[optB88-vdW//r²SCAN+rVV10] clean Cu(111) surface, reaction Hf(MeCp)2Me(OMe) → Hf(MeCp)2(OMe)* + Me* (Hf(MeCp)2Me(OMe) = methoxo(methyl)bis(methylcyclopentadienyl)hafnium) at a full inhibitor layer of acetic acid (bound by AcOH → C2H3O2* + ½ H2; 6.7 per nm²), less one molecule per cell,, cell footprint 1.48 nm² (remark: not checked against measurements; a product has no bond to the surface, and might desorb; the inhibitors move aside, over an unknown barrier): ΔE_r for forming the adsorbed products from the non-interacting reactants = 0.40 eV
[r²SCAN+rVV10] a free-standing (110) film of 10 cation layers cut from rock salt (Fm-3m) MgO, 2×2 cell, with 7 H2O taken up on each face per 50 Å² cell (remark: not checked against measurements; some molecules are loosely bound and turn easily; sensitive to the arrangement of H; the k-mesh can miss a band edge): electron affinity measured from the bulk E_C to the mean of the two surface vacuum levels = 1.38 eV
[transition-state theory on optB88-vdW//r²SCAN+rVV10 (no better than guessing on published processes)] clean C54 TiSi₂(001) versus amorphous SiO₂ with 4.1 OH groups per nm², initial uptake of tricarbonyl(trimethylenemethane)ruthenium after the inhibitor acetylacetone (enol) (100 Pa; a full layer wherever it stays), precursor supplied at 10 Pa (remark: r2SCAN+rVV10 missed its lab check on sticking probabilities; first steps on ideal surfaces, not a film's selectivity; one patch of a glass that a learned potential made; the limits are for a further step that takes 1 s or no time; the reference surface relaxed to a lower form; the slab has a lower form; this approach missed its lab check on selectivity; uptake on TiSi2(001) is rough): lower limit of log10(uptake rate on TiSi₂(001) / uptake rate on SiO₂) at 150 °C = -25.9, lower limit of log10(uptake rate on TiSi₂(001) / uptake rate on SiO₂) at 250 °C = -21.2, lower limit of log10(uptake rate on TiSi₂(001) / uptake rate on SiO₂) at 350 °C = -17.9, upper limit of the common logarithm of the ratio of the uptake rate on the (001) surface of TiSi₂ to that on SiO₂ at 150 °C = -24.5, upper limit of the common logarithm of the ratio of the uptake rate on the (001) surface of TiSi₂ to that on SiO₂ at 250 °C = -17.9, upper limit of the common logarithm of the ratio of the uptake rate on the (001) surface of TiSi₂ to that on SiO₂ at 350 °C = -14.0
[RPBE ΔSCF on r²SCAN+rVV10 geometries] half-monolayer (2×1) phase of O in triply coordinated sites on Mo(110), surface Mo atom (bonded to 2 O and 10 Mo, and to F of the adsorbate; 1.1 Å below the adsorbate-free surface's top heavy atom; one of 2 alike) beside reacted XeF2 (split into Xe (with no bond to the surface) and 2 × F (on Mo)), surface coverage 0.89 nm⁻² (remark: its lab check passed, but had no case like this; other products may be lower): E_B(Mo 3d5/2) (E_F = 0, calibrated to one experimental line) = 228.34 eV, XPS chemical shift of Mo 3d5/2 from the substrate component = 0.44 eV
[DFT (PBEsol)] monolayer GeSe (SnS type), strained by +2% along armchair and clamped along zigzag, atoms relaxed from a polar structure (remark: not checked against measurements): lattice period along the armchair axis = 4.152 Å, lattice constant along the zigzag direction = 3.943 Å, thickness from atomic positions (z_max − z_min) = 2.61 Å, in-plane polar displacement of the cations along the armchair (AC) direction = 0.298 Å, 2D in-plane polarisation = 322 pC/m, mean effective charge of a metal cation over its polar off-centre shift = 5.5 e
[r²SCAN+rVV10] a parallel bilayer of MoS2 midway between AbA BcB and AbA CaC stacking, at +1% biaxial strain, sites lettered from the bottom, anions in capitals (remark: not checked against measurements): ΔE relative to AbA BcB stacking = 15.10 meV per unit cell, interlayer distance between facing atomic planes = 3.202 Å
[HSE06 ΔSCF on r²SCAN+rVV10 geometries] dried amorphous SiO2, with strained, exposed Si and 1.4 free OH per nm², Cl atom (in BCl2; bonded to B; one of 2 alike) of reacted BCl3 (split into BCl2 (on O) and Cl (on Si)), coverage 0.69 per nm² (remark: not checked against measurements; one small patch, and a learned potential made the glass; the surface is metastable, as it has a lower form; other products may be lower): Cl 2p3/2 XPS chemical shift referenced to the Cl atom bonded to B in the free BCl₃ molecule = -0.83 eV
[RPBE on r²SCAN+rVV10 geometries] Cs adatom on free-standing graphene with a divacancy having 4 edge C atoms substituted by N (remark: not checked against measurements): penetration barrier through the sheet from the landing site = 7.72 eV
[r²SCAN-D4//ωB97X-D3(BJ)] the gas-phase dissociative electron attachment e⁻ + SnF3Cl → SnF3 + Cl⁻ (remark: not checked against measurements): 0 K thermochemical limit for the reaction = -0.09 eV
[HSE06 on r²SCAN+rVV10 geometries] Mg:Hf₀.₅Zr₀.₅O₂ in the antipolar Pbca phase, 3.12 cation% Mg, with compensating V_O on 1.56% of O sites, Zr₁₆Hf₁₅MgO₆₃ SQS supercell, one configuration, matched to the polar phase's (111) plane at -1% biaxial strain, own lowest-energy orientation (remark: not checked against measurements): calculated bandgap energy (counting any defect levels) = 5.47 eV
[LAK on r²SCAN geometries] amorphous InGaZnO4, O atom (bonded to 2 In and 1 Ga; 3.91 Å from the defect) at an O vacancy holding one H (charge -1; as H on metal; the missing O was bonded to 1 Ga and 2 Zn; nearest metals Ga at 1.7 Å, Zn at 1.9 Å, Zn at 2.1 Å, Ga at 3.2 Å and Ga at 3.6 Å) (remark: such values missed their lab check; a learned potential made the glass; it may ionize in a larger cell; metals trap two of the electrons, and in HSE06 such forms are almost never as stable as charge +1): ¹⁷O quadrupole coupling constant (C_Q) = -4.72 MHz
[RPBE ΔSCF on r²SCAN+rVV10 geometries] clean W(110) surface, surface W atom (bonded to H and 10 W, and to Ge of the adsorbate; level with the adsorbate-free surface's top heavy atom; one of 3 alike) beside reacted GeH4 (split into GeH (on W) and 3 × H (on W)), surface coverage 0.88 nm⁻² (remark: its lab check passed, but had no case like this; other products may be lower): E_B(W 4f7/2) (E_F = 0, calibrated to one experimental line) = 31.17 eV, XPS chemical shift of W 4f7/2 from the substrate component = -0.22 eV